Q: What does DFT (PBEsol) give for ScHf3C2O2 (space group #156)?
A: The cell volume per atom is 12.0 A^3/atom.

Q: What does SevenNet-l3i5 (machine-learned potential) give for Sc2Se3 (space group R-3)?
A: The cell volume per atom is 25.0 A^3/atom.

Task: estimate the DFT (r2SCAN) result for Ge3Si6C (space group #160) ((0001) in-plane biaxial strain of +1%).
Answer: cell volume per atom 19.2 A^3/atom

Q: What does DFT (PBEsol) give for Nb5C4N (space group #166)?
A: The cell volume per atom is 10.9 A^3/atom.

Task: estimate the GFN1-xTB (tight binding) result for SnSi4C5 (space group R3m).
Answer: cell volume per atom 11.7 A^3/atom

Task: estimate the DFT (PBEsol) result for KMnVF6 (space group #149).
Answer: cell volume per atom 16.0 A^3/atom

Q: What does DFT (PBEsol) give for TiRu6Al (space group #25)?
A: The cell volume per atom is 13.6 A^3/atom.

Q: What does MACE-MPA-0 (machine-learned potential) give for MnFePtCo (space group Imm2)?
A: The cell volume per atom is 13.0 A^3/atom.

Q: What does DFT (r2SCAN) give for Ir8Ni (space group #139) (under 10 GPa pressure)?
A: The cell volume per atom is 13.6 A^3/atom.

Task: estimate the DFT (r2SCAN) result for BaAl2ZrO6 (space group #121).
Answer: cell volume per atom 10.7 A^3/atom

Task: estimate the DFT (r2SCAN) result for Au3InSb2 (space group #63).
Answer: cell volume per atom 23.3 A^3/atom

Task: estimate the DFT (r2SCAN) result for Sc2S2Se (space group #71).
Answer: cell volume per atom 22.9 A^3/atom

Task: estimate the vdW-DF-cx result for Lu2AlNbO7 (space group #8) ((001) in-plane biaxial strain of +0.8%).
Answer: cell volume per atom 14.3 A^3/atom

Task: estimate the DFT (r2SCAN) result for Hg2Ge2PAs3 (space group #1).
Answer: cell volume per atom 24.7 A^3/atom

Task: estimate the DFT (r2SCAN) result for BaSb3 (space group #14).
Answer: cell volume per atom 37.4 A^3/atom

Q: What does MACE-MPA-0 (machine-learned potential) give for MnFe9CoPt (space group #139) (ordered I4/mmm structure with 100% unlike-atom pairs)?
A: The cell volume per atom is 12.2 A^3/atom.